Task: estimate the ωB97X-D3(BJ) result for the gas-phase protolysis Ti(N(CH3)2)3Cp + HI → Ti(N(CH3)2)3I + CpH.
Answer: length of the reacting Ti–C bond in the first reactant 2.39 Å, first-reactant Mayer bond order for the Ti–C bond that undergoes reaction 1.74, Hirshfeld charge of Ti in the first reactant 0.44 e, length of the reacting H–I bond in the second reactant 1.61 Å and Mayer bond order of the second reactant's reacting hydrogen–iodine bond 0.99